Calculated properties

compound; case; method; remark; (0/2-) CTL below the CBM [eV]
interstitial O in non-crystalline InGaZnO4; peroxide-type site, coordination in charge state 0: O_a (Ga 1.88 Å, Zn 1.98 Å), O_b (Zn 2.02 Å, In 2.45 Å); HSE06 (relaxed in HSE06); "a learned potential made the glass; not checked against measurements, and a related check on crystals missed; the RPA puts such levels lower in energy; one site in one model; includes a lasting rearrangement of the glass"; 1.21